Within DD-PBE0 on HSE06 geometries, a P-for-Si substitution neighboring a Mg-for-Si substitution in 4H-SiC (4H polytype, charge +1, spin 1, on the quasi-cubic site of Si and the quasi-cubic site of Si, about C1 symmetry, nucleus: Si with 4 C at 1.85 to 1.88 Å, 1.85 Å from the atom with the most spin) (remark: the isotropic part lacks core polarization) is found to have a ²⁹Si a_iso of 14.2 MHz and a silicon-29 dipolar hyperfine coupling constant (A∥ − A_iso)/2 of -0.49 MHz.
Substitutional Sb neighboring substitutional Au in diamond cubic Si (charge 0, spin 1, about C3v symmetry, nucleus: Si with 3 Si at 2.33 to 2.35 Å and 1 Sb at 2.53 Å, 4.17 Å from the atom with the most spin, mean of 3 alike) was studied in PBEsol on HSE06 geometries (remark: the ground state is unsure; the isotropic part lacks core polarization), where its ²⁹Si a_iso equals -1.61 MHz and its silicon-29 dipolar hyperfine coupling constant (A∥ − A_iso)/2 equals -1.13 MHz.